1. CW2 (space group P-31m), chlorine trapped by the tungsten vacancy, Cl next to 3 W and 5 C, host C displaced off the lattice sites: r2SCAN meta-GGA lowest of the three local vibrational mode energies of Cl (host atoms fixed) 41 meV, energy quantum of the second-highest of the three localised chlorine vibrations with the host held fixed 42 meV, highest Cl vibrational frequency ħω in the rigid-lattice approximation 46 meV